Computed values

first intermediate (INT1) of the F⁻-induced Si-Si bond cleavage in SiH₂(SiH₃)-SiH₃ (silicon cluster model) in water, 2 further explicit waters, etchant at 1 mol/L, associative path; at this point: adduct by B3LYP-D4/C-PCM => length of the Si–Si bond to the leaving group 2.344 angstrom, new Si–F bond length 1.927 angstrom, new bond–leaving group bond angle 91 degrees
single F-for-O substitution in an amorphous InGaZnO₄ model obtained by cooling at 270 K ps⁻¹, O site originally coordinated by Ga (1.88 Å), two In (2.08 and 2.36 Å) and Zn (2.28 Å) by DFT-r2SCAN (remark: a learned potential made the glass; not checked against measurements; one site in one model; includes a lasting rearrangement of the glass) => Fermi level, counted upwards from the conduction band minimum, at which the ion takes two electrons and parts into a neutral O vacancy and a distant ion (charge +1) 0.42 eV
orthorhombic hafnia (HfO₂) (space group Pca2₁, #29), defect pair of an interstitial H atom and substitutional Y on the Hf site, charge -2, C1 symmetry, atom: the defect's H, with 2 Hf, 5 O and 1 Y as neighbours by DFT-r2SCAN => largest wavenumber from the one-atom partial Hessian (rest of the lattice frozen) 1488 cm^-1, Einstein-oscillator wavenumber ν̃_E for one atom vibrating along its second-stiffest axis in an otherwise rigid lattice 1217 cm^-1, lowest vibrational wavenumber from the single-atom partial Hessian (all other atoms frozen) 1102 cm^-1
HfZrO4 (space group P-1), Ce on Zr's site, an ordered alloy by DFT-r2SCAN (remark: this charge state isn't settled) => net atomic charge of Ce from Bader analysis, defect charge state +2 2.41 e
β-Si3N4 (space group P63/m), Mg on Si's site next to interstitial H, net spin 1 μB at charge 0 and 0 μB at charge -1, in a metastable form at charge 0 by DFT-r2SCAN (remark: depends on the cell's size; such values missed their lab check) => lattice relaxation energy in charge state 0, starting from the relaxed structure of charge state -1 0.24 eV, Huang-Rhys parameter for charge state 0, from the relaxed geometry of charge state -1 2.2, 1D effective phonon energy ħΩ, charge 0, 0/-1 CCD 54 meV, lattice relaxation energy in charge state -1, starting from the relaxed structure of charge state 0 0.26 eV, Huang-Rhys parameter for charge state -1, from the relaxed geometry of charge state 0 2.3, 1D effective phonon energy ħΩ, charge -1, 0/-1 CCD 67 meV
O vacancy close to the interface of a HfO₂/SiO₂ gate stack on Si₀.₇₅Ge₀.₂₅(001) biaxially strained to match Si, 1.3 Å deep in a-SiO₂ from interface 1 (top (001) surface of Si₀.₇₅Ge₀.₂₅), 2-fold Si-coordinated site by DFT-HSE06 (remark: one site in one model) => net spin magnetic moment in charge state +2 0.00 μB, nearest Si–Si spacing across the vacancy for q = +2 4.90 angstrom
Al2O3 on As-terminated In0.5Ga0.5As(001), O atom (bonded to 2 Al at 1.69 to 1.70 Å with an angle of 137°; 3.1 Å from the defect's centre; 1.4 Å into the amorphous Al2O3 from the interface) at an O vacancy (charge 0; 1.0 Å into the amorphous Al2O3 from the interface) in a stack by r²SCAN ΔSCF on HSE06 geometries (remark: atoms' shifts narrowly missed their lab check; one small model of the interface; the alloy is an ordered stand-in; includes a wider rearrangement of the stack) => O 1s chemical shift from the average binding energy in the bulk-like region of the amorphous Al₂O₃ in the absence of the defect -2.13 eV
wurtzite AlN with O on 6.25% of the anion sites and compensating vacancies on 2.08% of the cation sites, (0001) film at +2% biaxial strain, Al47N45O3 cell, uniform polarization reversal through the layered hexagonal structure by DFT (LDA) => spontaneous polarization P_s (half the switched charge along c) 121.5 μC/cm2